First-principles data

Compound  Symmetry  Method  ρλ figure of merit for basal-plane transport [10⁻¹⁶ Ω m²]  Bulk resistivity × MFP, c direction [10⁻¹⁶ Ω m²]  Voigt-Reuss-Hill Poisson ratio ν_VRH  Aggregate compressional wave velocity VP [km/s]  Transverse sound velocity vt of the polycrystalline aggregate [km/s]  Debye temperature ΘD from the average sound velocity [K]
LaCu2P2  #164  DFT-PBEsol  13.38  12.96  0.342  5.080  2.491  319.0